{"compound": "NbP", "space_group": "P-6m2, No. 187", "method": "PBE+rVV10L", "D(E_F) [states/eV per atom]": 0.212, "average Fermi velocity [10⁵ m/s]": 3.587}
{"compound": "GeZr2NbO8", "space_group": "P-4m2, No. 115", "system": "using the HfZr2NbO8 cell parameters", "method": "LAK", "remark": "doubtful", "DOS within ~0.4 eV of E_F [states/eV per atom]": 0.212}
{"compound": "PtCoOSe", "space_group": "R3m", "method": "PET-OMat-S (machine-learned potential)", "V/N [Å3/atom]": 15}
{"compound": "B20 NiSi", "system": "under uniaxial strain of +1.5% in the [110] direction", "method": "PBE", "DOS within ~0.2 eV of E_F [states/eV per atom]": 0.345, "energy difference ΔE with respect to the unstrained lattice [meV/atom]": 1.227, "uniaxial stress (+ tensile, − compressive) [GPa]": 1.823}
{"compound": "pyrargyrite Ag3SbS3", "system": "(0001) biaxial strain, ε = +2.4%", "method": "HSE06@PBE", "theoretical direct band gap [eV]": 1.784}
{"compound": "GaKSiO4", "space_group": "P6_3, No. 173", "method": "r2SCAN", "electron band mass [mₑ]": 0.48}
{"compound": "CrAg2O4", "space_group": "Cmcm, No. 63", "system": "using the Na2CrO4 cell parameters", "method": "r2SCAN", "direction-averaged hole mass m_h (harmonic mean) [mₑ]": 1.210}
{"compound": "NiEuGe", "space_group": "P2_1/c, No. 14", "method": "PBE+U", "highest spin magnetic moment among all atomic sites [Bohr magnetons]": 6.730}
{"compound": "Mg4S2SeTe", "space_group": "P2/m, No. 10", "method": "PBEsol", "V/N [Å3/atom]": 20}
{"compound": "Sn2NiCu4Ag", "space_group": "Pm, No. 6", "system": "+1.6% (010) biaxial strain, out-of-plane dimension fixed", "method": "r2SCAN", "theoretical energy band gap [eV]": 0.0}
{"compound": "VHf2Se6", "system": "2D sheet, ε_biax = -1.2% in plane", "method": "WC", "electron work function [eV]": 5.3}
{"compound": "Ti2PbBaO6", "space_group": "Pmm2, No. 25", "method": "r2SCAN", "remark": "doubtful", "electron band mass [mₑ]": 0.73}
{"compound": "BiCuS2", "space_group": "Pnma, No. 62", "method": "r2SCAN+D3(BJ)", "remark": "doubtful: it includes the strain energy of another functional's geometry", "ΔE_f [eV per atom]": -0.4, "lab value": "formation enthalpy = -138.2 kJ/mol (298 K, EMF)"}
{"compound": "NiCdLiF6", "space_group": "P-31c, No. 163", "method": "PBE+U", "highest spin magnetic moment among all atomic sites [Bohr magnetons]": 2.330}
{"compound": "WTe2", "system": "2D sheet", "method": "HSE06@PBE", "IP [eV]": 4.9}
{"compound": "Mn3Pd3AsP2", "space_group": "P-6", "method": "WC", "theoretical energy band gap [eV]": 0.0}